ZnTiN2 in I-42d, carriers: electrons
functional: HSE06 with spin-orbit coupling where it matters, over all directions
mean electron mass: 0.69 m_e